Computed values

Within DFT-LDA, the neutral point defect Mo_V in MoS₂Te₂V [P3m1] (24-atom supercell) (remark: doubtful) is found to have a DOS within ~0.4 eV of E_F of 0.371 states/eV per atom and a spin polarisation near the Fermi level of -12.85 %.

Within r2SCAN meta-GGA, the neutral point defect Sb_Sc in LaScSb (lanthanum scandium antimonide) [I4/mmm] (30-atom supercell) is found to have a DOS within ~0.4 eV of E_F of 1.042 states/eV per atom.

marcasite FeTe2 [Pnnm] was studied in DFT (PBEsol), where its DOS within ~0.4 eV of E_F equals 0.279 states/eV per atom.

The neutral point defect V_B in NaPt₃B (sodium platinum boride) [P6/mmm] (30-atom supercell) was studied in r2SCAN meta-GGA, where its DOS within ~0.4 eV of E_F equals 0.332 states/eV per atom.

Bi substituting for Nb (site 1 of 2) in ZrTaNb2N4 [P3m1] (under -2.4% of biaxial strain in the (0001) plane, 1 in 8) was studied in DFT-LDA, where its DOS within ~0.4 eV of E_F equals 0.242 states/eV per atom.

The point defect Nb_Ti (next to 3 Se and 3 Te) in SSe₂TeTi₂ [P3m1] (1/8 substitution) was studied in rev-vdW-DF2, where its DOS within ~0.4 eV of E_F equals 0.643 states/eV per atom.

Within optB88-vdW, the neutral point defect Niᵢ in Ti₆Ni₇Ga₁₆ intermetallic [Fm3̄m] (29-atom supercell) is found to have a DOS within ~0.4 eV of E_F of 0.459 states/eV per atom.

Zn substituting for In in InBSb2 [P-4m2] (12.5% Zn) was studied in DFT (PBE), where its DOS within ~0.4 eV of E_F equals 0.181 states/eV per atom.

Within DFT (PBEsol), the neutral point defect Si_Au in CoAuSi₄ (cobalt gold silicide) [C2/m] (biaxially strained by -0.8% in the (101̄0) plane (ordered-cell indices), supercell of 24 atoms) is found to have a DOS within ~0.4 eV of E_F of 0.331 states/eV per atom.

Within WC, RbZnH₃ (rubidium zinc hydride) [Pm3̄m] is found to have a DOS within ~0.4 eV of E_F of 0.067 states/eV per atom.

A neutral N interstitial in ZrTiInC [P-6m2] (32-atom cell) was studied in DFT (PBE), where its DOS within ~0.4 eV of E_F equals 0.380 states/eV per atom.

Within DFT-LDA, a neutral H interstitial in FeNbS4 [P-6m2] (24-atom cell) is found to have a DOS within ~0.4 eV of E_F of 0.682 states/eV per atom, a spin polarisation near the Fermi level of -13.13 %, a total spin magnetic moment of the cell of 5.415 μ_B and a highest spin moment of any atom of 1.743 μ_B.